DFT results

PBE gives a neutral N vacancy (site 7 of 8) in Sn2GeSi3N8 (Pm) (28-atom cell) a largest displacement of a host atom of 0.822 Å.
LDA gives ordered Hf1.5Zr0.5Mo0.5W0.5N3 (R3) (remark: doubtful: it includes the strain energy of another functional's geometry) a mixing energy relative to Hf3ZrMo2N6 and Hf3ZrW2N6 in the R3 structure of -1.652 meV per atom.
PBE gives the (100) surface of NbWO4 (P-421m) (9.9 Å film) (remark: doubtful: it includes the strain energy of another functional's geometry) an E_surf of 1.13 J/m2.
rVV10 predicts that a sheet of W2MoS6 (Cm) (3 layers) has a cleavage energy of 0.48 J/m2.
PBE predicts that Hf replacing Sc (Hf_{Sc}) in Ru3ScC (Pm-3m) (12.5% Hf substitution) has a DOS within ~0.4 eV of EF of 0.632 states/eV per atom.
PBEsol gives rock-salt zinc(II) oxide a cell parameter a of 4.265 Å. Experimentally, it has a = 4.275 Å (rocksalt, powder, 298 K, quenched to 1 bar, X-ray diffraction).
PET-OMat-S (machine-learned potential) gives the yttrium nickel borocarbide (100) surface (I4/mmm) (t_film = 7.1 Å) an E_surf of 2.05 J/m2.
PBE predicts that the (001) surface of rock-salt YBi (Fm-3m) (12.7 Å film) has an E_surf of 0.47 J/m2.